First-principles data

aqueous [RuF(OH)(H2O)4]²⁺, octahedral, triplet by ωB97M-V/SMD//B3LYP-D4 with no outer waters → Wiberg index for the ruthenium–fluorine bond 0.57, Wiberg bond order of the Ru–hydroxide bond 0.94, lowest Wiberg index between ruthenium and an aqua ligand 0.38, maximum Ru–OH₂ Wiberg bond index 0.40